First-principles data

MgZnCd3O5 in Cm, No. 8 | GGA-PBEsol (remark: doubtful: the gap is so narrow that the bands may be inverted) | electron effective mass m*: 0.07 m₀
Mg2Zn3S4Se in Cm, No. 8, neutral Se-on-S antisite defect (site 2 of 4), relative to the pure elements, supercell of 30 atoms | SevenNet-l3i5 (machine-learned potential) | defect formation energy: 0.21 eV
FeNi4 in C2/m, No. 12 | EAM (force field) | Voigt–Reuss–Hill shear modulus: 102.0 GPa | E_Hill: 262.4 GPa
ZrTi2N3 in Immm, (001) surface, 9.2 Å film | r2SCAN meta-GGA | density of states within about 0.2 eV of the Fermi energy: 0.348 states/eV per atom
Sn2Si2S2Te5Se, nanosheet | GGA-PBE (remark: doubtful: it includes the strain energy of another functional's geometry) | mixing energy relative to isostructural SnSiSSe3 and SnSiSTe3 sheets: 2.858 meV atom⁻¹
perovskite CaMnO3 in Pnma, No. 62, (100) slab, film thickness 8.0 Å | GGA-PBE (remark: not the ground state) | surface energy per unit area: 0.96 J/m^2
3R-MoS2 in R3m, No. 160, nanosheet, 3 ML | revPBE (remark: doubtful) | conduction band minimum below the vacuum level: 4.29 eV [measured: MoS2 (P63/mmc): electron affinity 4 eV]
MnFeNi6 in Fm-3m, No. 225 | GGA-PBEsol | cell parameter a: 7.001 Å
Ga6N5P in P3m1, neutral Li interstitial, 36-atom cell, from the pure elements | PET-OMat-S (machine-learned potential) | defect formation energy: 0.63 eV
MoTaV2O8 in Cm, No. 8 | AM05+U | net spin moment: 0.42 μB/atom
YScGaAl3N6 in C2, No. 5 | HSEsol (remark: doubtful: it includes the strain energy of another functional's geometry) | formation energy referenced to the C2/m phases of ScGa2Al3N6 and Y2ScAl3N6: 16.59 meV atom⁻¹
B1 HfN | r2SCAN meta-GGA | density of states within about 0.4 eV of the Fermi energy: 0.273 states/eV per atom
GeSiN2O in Cc, No. 9, Br incorporated on the O sublattice, 1/6 substitution | SCAN (remark: doubtful: it includes the strain energy of another functional's geometry) | energy of substitution: 5.36 eV
hexagonal NbSi2, (0001) slab, film thickness 17.5 Å | PET-OMAD-S (machine-learned potential) | surface energy per unit area: 2.13 J/m^2
TiTa2NbAl12 in Pmmm, No. 47, neutral Al-on-Ta antisite defect, 32 atoms per supercell | LAK (remark: doubtful: the average over energy may be far from the value at the Fermi level itself, and can even change the other way) | density of states within about 0.4 eV of the Fermi energy: 0.273 states/eV per atom
NbSnS4 in C2/m, No. 12, nanosheet, 1-layer slab | optB88-vdW | density of states within about 0.2 eV of the Fermi energy: 0.458 states/eV per atom
SrAg4Sb2 in R-3m, No. 166, (10-10) slab, film thickness 5.4 Å | GGA-PBEsol | WF: 4.07 eV
HfGeSi4N8 in Pm, No. 6 | HSE06@PBE | calculated electronic band gap: 4.17 eV
Al2TaNbN4O2 in P1, No. 1, C incorporated on the N sublattice (site 2 of 4), dopant: C, 6.25% | GGA-PBE | cell parameter a: 5.486 Å | unit-cell edge length b: 5.833 Å | c: 5.850 Å | doped-site bond distance d_avg, averaged over the 3 nearest neighbours: 1.983 Å | atomic volume change ΔΩ/Ω_0: 0.956 %
fcc Fe in Fm-3m, No. 225, (001) slab, film thickness 5.2 Å | GGA-PBE (remark: not the ground state) | WF: 4.75 eV [measured: Fe (γ, Fm-3m): work function 4.68 eV (flagged relatively uncertain, photoemission)]
YScAlN3 in Imm2, No. 44 | optB88-vdW | calculated electronic band gap: 0.57 eV
InI in Cmcm, No. 63, (001) slab, film thickness 4.7 Å | PET-OMat-S (machine-learned potential) | surface energy per unit area: 0.08 J/m^2
RbFeTe2 in C2/c, neutral Rb vacancy, 32-atom cell | PBE0 | calculated maximum gap around the Fermi energy: 1.179 eV | calculated HOMO-LUMO energy gap ΔE_HL: 0.578 eV | total spin moment per cell: 1 μB | maximum site-projected spin moment: 3.525 μB
oP10-FeB4, (010) slab, film thickness 5.3 Å | r2SCAN meta-GGA | density of states within about 0.2 eV of the Fermi energy: 0.439 states/eV per atom